CHGNet 0.3.0 (machine-learned potential) predicts that orthorhombic In3AlP3As in Amm2 (-1.2% equibiaxial strain in (010)) has a volume of 25.3 Å³ per atom. evGW@r2SCAN predicts that trigonal CsNaZn2P2 in P-3m1 has a theoretical VBM–CBM gap of 1.64 eV. optB88-vdW gives rhombohedral Al2PSb in R3m (uniaxial strain ∥ [0001]: +2.25%, transverse dimensions constant) a strain energy of 5.005 meV per atom and a σ (uniaxial, tension positive) of 2.808 GPa. DFT (PBEsol) gives monoclinic Ag2Ga2Se3Te in C2 a min. optical phonon freq. at Γ (imag. as negative) of 24.38 cm-1. r2SCAN meta-GGA predicts that monoclinic Cs2PbZn2Se4 in C2/m (in the unit cell of Cs2PbZn2S4) (remark: without LO-TO splitting) has a highest Γ-point phonon frequency of 248 cm-1. WC gives rhombohedral KInO2 in R3m (in the unit cell of KScO2) a theoretical VBM–CBM gap of 2.54 eV. r2SCAN meta-GGA gives Ta2NiIrPt2Zn2 in C222 (-1.6% biaxial strain in the (001) plane) a volume of 14.4 Å³ per atom. SevenNet-0 (machine-learned potential) gives trigonal InGa5P5Sb in P3m1 (+1.2% equibiaxial strain in (0001)) a volume of 23.4 Å³ per atom. WC gives monoclinic Na5BiF8 in C2/m a volume of 16.2 Å³ per atom. HSE06+D3(BJ) predicts that InGa2Te2Se in Cm (-3% biaxial strain in the (001) plane) has a theoretical VBM–CBM gap of 1.77 eV. vdW-DF-C09 predicts that tetragonal SrMg2H6 in P4/mmm has a volume of 12.7 Å³ per atom. DFT (PBEsol) predicts that trigonal Sr2MgH6 in P-3m1 has a bulk modulus K of 49 GPa. HSE06 hybrid DFT predicts that monoclinic YScC in P2/m (+1.6% uniaxial deformation along [010]) (remark: without LO-TO splitting) has a highest Γ-point phonon frequency of 551 cm-1. HSE06 hybrid DFT gives orthorhombic Si3C in Imm2 (-3% equibiaxial strain in (001)) a volume of 14.2 Å³ per atom. DFT (PBEsol) gives orthorhombic Mg2Pd2Al in Immm (remark: without LO-TO splitting) a highest Γ-point phonon frequency of 375 cm-1. optB88-vdW predicts that tetragonal KAuC2 in P4_2/mmc has an E_f of 0.11 eV/atom.